At the r²SCAN+rVV10 level, a neutral P atom on N's site in H-covered AlN(0001)-2×2 with N adatoms (cell area 1.00 nm²) shows a mean length of the P atom's bonds to the host (in an adatom's place) of 2.44 Å, a mean length of the P atom's bonds to the host (in the second atomic layer) of 2.36 Å, a mean length of the P atom's bonds to the host (in the fourth atomic layer) of 2.20 Å and a mean length of the P atom's bonds to the host (in the sixth atomic layer) of 2.34 Å.
At the r²SCAN+rVV10 level, the reaction P (adatom) + Sb (top layer) → P (top layer) + Sb (adatom) (incorporation of an adatom) on clean Si(001)-2x1, Sb top layer (2.36 nm² supercell) shows a ⟨r⟩ of the P–host bonds with P in the adatom position of 2.52 Å.
According to r²SCAN+rVV10, a neutral P atom on Ge's site in chlorine-covered germanium (110) surface (1.36 nm² supercell) (remark: includes the strain of a crowded layer) has a bond-averaged d(P–host) for P in the surface atomic layer of 2.43 Å, an average bond distance ⟨r⟩ to the surrounding host atoms for P in the second atomic plane of 2.39 Å, an average bond length between P in the third atomic layer and its host neighbors of 2.41 Å, a mean length of the P atom's bonds to the host (in the fourth atomic layer) of 2.43 Å, a mean bond length ⟨d(P–host)⟩ for P at a site in the 6th atomic layer of 2.43 Å and a mean length of the P atom's bonds to the host (in the top atomic layer, without that site's Cl) of 2.35 Å.
According to r²SCAN+rVV10, a neutral P atom on Si's site in Si(001)-2x1:Br (2.36 nm² supercell) has a bond-averaged d(P–host) for P in the surface atomic layer of 2.31 Å, an average bond distance ⟨r⟩ to the surrounding host atoms for P in the second atomic plane of 2.34 Å, a mean length of the P atom's bonds to the host (in the third atomic layer (between the dimer rows)) of 2.38 Å, a mean length of the P atom's bonds to the host (in the third atomic layer (under a dimer row)) of 2.33 Å, a mean length of the P atom's bonds to the host (in the fourth atomic layer (between the dimer rows)) of 2.37 Å and a mean length of the P atom's bonds to the host (in the fourth atomic layer (under a dimer row)) of 2.33 Å.
At the r²SCAN+rVV10 level, a neutral P atom on C's site in H-covered diamond(001)-2×1 (1.01 nm² supercell) (remark: a carrier lies partly on the slab's underside; includes a rearrangement of the surface) shows a bond-averaged d(P–host) for P in the surface atomic layer of 1.88 Å and a mean length of the P atom's bonds to the host (in the top atomic layer, without that site's H) of 1.86 Å.